Computed values

At the rev-vdW-DF2 level, gaseous GaBC10H20O, the monomer of Ga2(C8H14BO)2(Me)4 (C8H14BO has SMILES [O-]B1C2CCCC1CCC2) (from the crystal with space group Ibam, 2 formula units per primitive cell) shows a dipole moment of 2.30 D. According to CCSD(T)//PBE0-D3(BJ), the gas-phase reaction TiBr4 + H2 → TiHBr3 + HBr (remark: not checked against measurements) has a reaction enthalpy at 298 K of 168.9 kJ/mol. According to transition-state theory on HSE06-D3(BJ)//r2SCAN+rVV10, the reaction [C4H9O3P]H* + HfCl4 → [C4H9O3P]HfCl3* + HCl at a full inhibitor layer of butylphosphonic acid (bound by BuPO3H2 + OH* → PC4H10O3* + H2O; 3.4 per nm²), less one molecule per cell, on amorphous SiO2 with 4.1 OH per nm² (1.45 nm² cell, gas at 10 Pa) (remark: not checked against measurements; from a constrained structure, not a true saddle; one patch of a glass that a learned potential made; the constraint may raise the top; the products lie above the transition state; the slab has a lower form; with estimated vibrations) has a Arrhenius activation energy of the reaction from the adsorbed state (250 °C) of 0.54 eV, a log10 of the rate constant of the reaction from the adsorbed state in s⁻¹ (250 °C) of 7.9 and a log10 of the reaction probability per collision (250 °C) of 0.0. At the harmonic transition-state theory on optB88-vdW//rev-vdW-DF2 level, the reaction Mo(CH2CHCH2)Cp(CO)2* → MoCp(CO)2* + CH2CHCH2* on Mo(110) precovered with 4.6 H per nm² (periodic surface cell of 1.75 square nanometres) (remark: the same calculation in rev-vdW-DF2 missed its lab check on clean surfaces' barriers; only an estimate, as no saddle converged; may be too fast, as any rise to the separated fragments isn't counted) shows a log10 of the reaction probability per collision from the gas (300 °C, if the layer doesn't block it) of 0.0. At the HSE06//r2SCAN+rVV10 level, the reaction O(surface) + F2(g) → 2 F(surface) + 1/2 O2(g) on restructured clean m-HfO<sub>2</sub>(001) after substituting 2 F for each of 11.4 O atoms per nm² (in-plane supercell area: 1.05 nm2) (remark: not checked against measurements; a rebuilt layer, which a real surface needn't reach) shows a mean reaction energy (from zero up to this coverage) of -4.89 eV. According to HSE06, a Ge dangling bond (backed by two Ge and one O) with added Cl near the interface of Al2O3 on Ge(001) (0.8 Å into the Ge from interface 1, the upper (001) face of Ge against Al2O3) (remark: one site in one model; the site was built around H, so may be tight; a lower structure may be missing; not checked against measurements) has a binding energy (positive if bound) relative to a free Cl atom (charge 0 before and after) of 3.21 eV, a binding energy (positive if bound) relative to a free Cl atom (Fermi level at the VBM of Ge) of 3.21 eV, a binding energy (positive if bound) relative to a free Cl atom (Fermi level at mid-gap of Ge) of 2.97 eV and a binding energy (positive if bound) relative to a free Cl atom (Fermi level at the CBM of Ge) of 2.64 eV. At the r2SCAN level, the 11 O atoms (those within 4 Å of the defect) at an O vacancy holding one H (charge -1; as H on metal; the missing O was bonded to 1 In, 1 Ga and 2 Zn; nearest metals Ga at 1.9 Å, Zn at 2.0 Å, In at 2.2 Å, Zn at 2.7 Å and Ga at 3.5 Å) in a-InGaZnO<sub>4</sub> at a low density of 5.53 g/cm³ (remark: not checked against measurements; a learned potential made the glass; it may ionize in a larger cell; metals trap two of the electrons, and in HSE06 such forms are almost never as stable as charge +1; without the cell's charged background, about 0.2 eV higher per unit of positive charge) shows a mean initial-state O 1s binding-energy shift (relative to the same atoms without the defect) of -0.01 eV. According to ωB97M-V//ωB97X-D3(BJ), gas-phase negative ion formation via e⁻ + CHFBr → CHBr + F⁻ (remark: not checked against measurements; a ground state's spin is unsure) has a thermochemical threshold energy at 0 K of 1.48 eV. According to CCSD(T)//PBE0-D3(BJ), the gas-phase reaction Rh(acac)(cod) + NH3 → Rh(NH2)(cod) + Hacac (acac: acetylacetonato, cod: 1,5-cyclooctadiene) (remark: not checked against measurements) has a reaction enthalpy at 298 K of 184.2 kJ/mol. At the r2SCAN level, an interstitial Cl atom in AlRh (space group Pm-3m) (energetically preferred site, Cl with 2 Al and 4 Rh neighbors, HCl as the Cl source, H<sub>2</sub> released) (remark: not checked against measurements; the small cell strains the interstitial, raising its energy) shows a solution energy (without zero-point energy) of 8.19 eV and a solution energy (with zero-point energy) of 8.21 eV. At the r2SCAN+rVV10 level, rutile TiO2 with 1 In for Ti and 1 P for Ti in 8 formula units (lowest arrangement found, stress-free, space group Cm, the ideal rutile cell's axes a ≤ b) (remark: this method missed its lab check; the cell is polar, so this may be a frozen ferroelectric's response; undoped rutile TiO2 comes out much too soft) shows a soft-mode frequency along a of 64 cm-1, a soft-mode frequency along b of 64 cm-1, a soft-mode frequency along c of 136 cm-1, a soft-mode share of the ionic permittivity along a of 0.50, a soft-mode share of the ionic permittivity along b of 0.50 and a soft-mode share of the ionic permittivity along c of 0.43. According to r2SCAN with a full core hole, an O atom (of a hydroxyl; neighbours Ga at 1.91 Å (which has 4 O), Zn at 2.00 Å (4 O); H at 0.968 Å; 0.97 Å from the defect) at interstitial H (charge +1; as a hydroxyl; nearest metals Ga at 2.4 Å, Zn at 2.5 Å, Ga at 3.2 Å, In at 3.3 Å and In at 3.6 Å) in amorphous phase of In-Ga-Zn-O with 1:1:2 cation stoichiometry (remark: such values missed their lab check; a learned potential made the glass) has a shift of the onset of the O K-edge absorption (relative to the same atom without the defect) of 2.08 eV and a shift of the centroid of the O K-edge absorption (relative to the same atom without the defect) of 0.93 eV.